compound & system & method & remark & result \\
\hline
substitutional P on the Si site near the interface in the HfO2/SiO2/Si0.75Ge0.25(001) stack, Si0.75Ge0.25 strained to Si & 2.1 Å into the Si0.75Ge0.25 from interface 1, the upper (001) face of Si0.75Ge0.25 against SiO2 & TASK & one site in one model; one charge is only metastable; includes a wider rearrangement of the stack; the same calculation in HSE06 missed its lab check & E(0/-1) − EV, with EV of Si0.75Ge0.25 0.94 eV \\
a Si vacancy with added 2 H near the interface of SiO2 on Si0.75Ge0.25(001) strained to Si & 3.5 Å into the Si0.75Ge0.25 from interface 1 & HISS & one site in one model; the same calculation in HSE06 missed its lab check & E(0/-1) − EV, with EV of Si0.75Ge0.25 0.86 eV \\
B on Si's site with added H near the interface of pseudomorphic Si0.75Ge0.25 on Si(001) & 7.6 Å into the Si0.75Ge0.25 from interface 1 & TASK & one site in one model; a metastable level in HSE06; the passivant doesn't stay bonded at the defect; the same calculation in HSE06 missed its lab check & E(-1/-2) − EV, with EV of Si0.75Ge0.25 0.29 eV \\